Conduction electrons in K₂B₂S₇ (C2/c) was studied in r2SCAN+SOC, where its absolute Seebeck coefficient S(T = 300 K) at doping level N = 1e+18 cm⁻³ equals -636 uV/K, its absolute Seebeck coefficient S(T = 300 K) at doping level N = 1e+19 cm⁻³ equals -438 uV/K, its absolute Seebeck coefficient S(T = 300 K) at doping level N = 1e+20 cm⁻³ equals -244 uV/K and its absolute Seebeck coefficient S(T = 300 K) at doping level N = 1e+21 cm⁻³ equals -67 uV/K.
Conduction electrons in Rb₂AgNbS₄ (Fddd) was studied in HSE06+SOC, where its absolute Seebeck coefficient S(T = 300 K) at doping level N = 1e+18 cm⁻³ equals -709 uV/K, its absolute Seebeck coefficient S(T = 300 K) at doping level N = 1e+19 cm⁻³ equals -511 uV/K, its absolute Seebeck coefficient S(T = 300 K) at doping level N = 1e+20 cm⁻³ equals -314 uV/K and its absolute Seebeck coefficient S(T = 300 K) at doping level N = 1e+21 cm⁻³ equals -120 uV/K.